{"compound": "Cu6LaP2", "space_group": "P4/mmm", "method": "DFT (r2SCAN)", "real part of the dielectric function at 633 nm": -0.92, "absorptive part ε2 of the complex permittivity for 633 nm light": 15}
{"compound": "Ag2AsS2", "space_group": "C2/m", "method": "DFT (r2SCAN)", "real part of the dielectric function at 633 nm": 5.2, "absorptive part ε2 of the complex permittivity for 633 nm light": 3.6}
{"compound": "Al12Cu5La2", "space_group": "R-3m", "method": "DFT (r2SCAN)", "real part of the dielectric function at 633 nm": -17, "absorptive part ε2 of the complex permittivity for 633 nm light": 29}
{"compound": "NiRu4Ir", "space_group": "Amm2", "method": "DFT (r2SCAN)", "real part of the dielectric function at 633 nm": -7.4, "absorptive part ε2 of the complex permittivity for 633 nm light": 50}